When a substitutional aluminum impurity at the titanium site in anatase TiO2 (charge +1, spin 1, about Cs symmetry, nucleus: Al with 6 O at 1.87 to 2.06 Å, part of the defect, 1.98 Å from the atom with the most spin) is calculated with HSE06 (remark: a lower, rearranged state exists), the Voronoi spin population of the atom is -0.011 electrons, the net s-electron spin within the atom's projector augmented-wave sphere is -0.004 electrons, the spin-up minus spin-down p occupation in the atom's PAW sphere is -0.007 electrons and the d-orbital spin population in the atom's PAW sphere is -0.003 electrons.
We ran r²SCAN on HSE06 geometries on the rhenium interstitial in Si (charge -1, spin 1, about Td symmetry, nucleus: Si with 4 Si at 2.35 to 2.38 Å and 1 Re at 2.71 Å, 2.71 Å from the atom with the most spin, mean of 6 alike) (remark: sensitive to the k-mesh) and found that its Voronoi spin population of the atom is 0.008 electrons.